We ran DFT-HSE06 on interstitial oxygen in a monoclinic HfO2(001) stack between TiN(111) electrodes (3.5 Å inside the electrode from interface 1, 6.3×10¹³ per cm²) (remark: one site in one model; the defect moves or rebonds away from this site; only metastable here) and found that its Bader charge of the O atom is -1.49 e.